First-principles data

Compound, Functional, Remark, Substitutional boron energy relative to the most stable boron state there [eV], "Relative energy of interstitial B, referenced to the most stable B state there [eV]"
boron diffusion along the Σ5 (310)[001] symmetric tilt grain boundary in fcc rhodium, DFT (r2SCAN), this method missed its lab check, 1.37, 0.00